Calculated properties

Q: What does PBEsol give for Zn at the Σ3 (111)[1-10] symmetric tilt grain boundary in fcc Cu (one solute atom per 0.66 nm²) (remark: only its sign in r2SCAN was checked against measurements)?
A: The Rice-Wang change in the work of separation per solute atom (negative if embrittling) (solute at its most stable site on either fracture surface) is -0.25 eV.